Formula, Space group, Theory, Result
Pb3Zr2TiO9 (lead zirconium titanium oxide), "Cm, #8", r2SCAN, number of 3d electrons per titanium atom in filled states 2.0; occupied Ti 3d band center relative to the valence band maximum -3.18 eV; number of 2p electrons per oxygen atom in filled states 4.9; occupied O 2p band center relative to the valence band maximum -2.32 eV
CaAuSi2, P21/m, r2SCAN, unscreened plasma energy of the conduction electrons 3.57 eV; minimum unscreened plasma energy over polarizations 2.06 eV; energy of the lowest plasmon mode 13.92 eV; solar absorptivity of the opaque material 51 %; daylight transmittance of a 10 nm film 21 %; spectral width of the indefinite-permittivity range 0.47 eV
RbBiVI6 (rubidium bismuth vanadium iodide), "P312, #149", r2SCAN+U+rVV10, magnetic moment per atom 0.00 μB per atom
Sr8Ga2Ge (strontium gallium germanide), "C2/m, #12", r2SCAN, Bader volume averaged over Sr sites 28.0 Å3; Bader volume averaged over Ga sites 64.0 Å3; Bader volume averaged over Ge sites 64.8 Å3
intermetallic La2ScMg, "P4/mmm, #123", r2SCAN, mean atoms-in-molecules (AIM) charge on La 0.40 e; mean atoms-in-molecules (AIM) charge on Sc -0.42 e; mean atoms-in-molecules (AIM) charge on Mg -0.38 e
LiAg3Ir2O6 (lithium silver iridium oxide), "C2/m, #12", r2SCAN, stiffness coefficient c44 13.4 GPa; stiffness coefficient c55 13.6 GPa; stiffness coefficient c66 25.3 GPa; stiffness coefficient c15 -1.2 GPa; stiffness coefficient c25 2.1 GPa; stiffness coefficient c35 1.0 GPa
BaAcAg4, P6/mmm, r2SCAN, unscreened plasma energy of the conduction electrons 3.97 eV; minimum unscreened plasma energy over polarizations 2.41 eV; energy of the lowest plasmon mode 7.78 eV; plasmonic quality factor −ε1/ε2 at 633 nm 0.90; solar absorptivity of the opaque material 35 %; daylight transmittance of a 10 nm film 42 %
intermetallic YRh4Ga3, "R-3m, #166", r2SCAN, C_abs/V of a small sphere in water (400–700 nm) 14 μm²/μm³; C_abs/V of a small sphere in water (700–1350 nm) 4.9 μm²/μm³
MnFe3, P63/mmc, r2SCAN, magnetic moment per atom 0.75 μB per atom
intermetallic TiTaCr, "Imma, #74", r2SCAN, magnitude of the Cr spin magnetic moment with spin-orbit coupling 1.55 Bohr magnetons
Ba3Mg4Ag4, Immm, r2SCAN, Im ε_inter at ħω = 0.5 eV 104; Im ε_inter at ħω = 0.75 eV 58; Im ε_inter at ħω = 1 eV 42; Im ε_inter at ħω = 1.25 eV 27; Im ε_inter at ħω = 1.5 eV 17; Im ε_inter at ħω = 2 eV 10
FeAs4 (iron arsenide), "C222_1, #20", r2SCAN, number of 3d electrons per iron atom in filled states 7.1; occupied Fe 3d band center relative to the valence band maximum -1.37 eV; number of 4s electrons per arsenic atom in filled states 1.7; occupied As 4s band center relative to the valence band maximum -11.17 eV; number of 4p electrons per arsenic atom in filled states 3.3; occupied As 4p band center relative to the valence band maximum -3.87 eV